Within r2SCAN+D3(BJ), a sheet of monoclinic W$_2$SSe$_2$Te (space group Cm, no. 8) (1L nanosheet) is found to have a formation energy of -0.5 eV per atom. Within PBEsol, a (10$\bar{1}$0)-oriented rhombohedral HfTaC$_2$ surface (space group R$\bar{3}$m, no. 166) (3.7-Å-thick slab) is found to have a surface energy of 3.3 J/m².